{"compound": "silver cadmium vanadium fluoride Ag2CdVF8", "space_group": "I-4", "method": "PBE+U", "lattice constant a [Å]": 5.667, "lattice constant c [Å]": 10.36}
{"compound": "cubic titanium disulphide", "system": "+0.75% biaxial strain in the (001) plane", "method": "PET-OMAD-S+D3(BJ) (machine-learned potential)", "lowest optical phonon at the zone centre (negative if imaginary) [cm⁻¹]": 114.6}
{"compound": "cotunnite hafnium dioxide", "system": "at 1.5 GPa", "method": "GGA-PBEsol", "hole mass (harmonic mean over directions) [m_e]": 1.003}
{"compound": "ordered Hf0.25Ti0.75O2", "space_group": "Amm2", "method": "GGA-PBE", "computed band gap [eV]": 2.9}